Simulation summary

## Heusler LuNi2Sn in Fm-3m
DFT (r2SCAN) results
net magnetization: 0.00 μB per atom

## KScS2 in R-3m, start: r²SCAN
GW (G0W0@r2SCAN) results
computed Eg: 3.51 eV

## KAgAu2Se2 in P3121
hybrid DFT (HSE06) results
formation energy from the elements: -0.51 eV per atom

## Li2Cu2HfS4 in I-42m
DFT (PBE) results
mean atomic volume: 20.6 Å³/atom